compound  theory  remark  electronic reaction energy [eV]  reaction free energy with each gas at 1 bar (200 °C) [eV]  reaction free energy with each gas at 1 bar (300 °C) [eV]  reaction free energy with each gas at 1 bar (400 °C) [eV]
reaction Mo((CH3)3CN)2(N(CH3)2)2(g) + 2 SiH4(g) → MoSi2(s) + (CH3)3CNH2(g) + CH3C(CH2)CH3(g) + 2 CH3NCH2(g) + 9/2 H2(g) + 1/2 N2(g)  r²SCAN+rVV10//rev-vdW-DF2  this method missed its lab check, putting depositions too far uphill  0.77  -3.49  -4.28  -5.08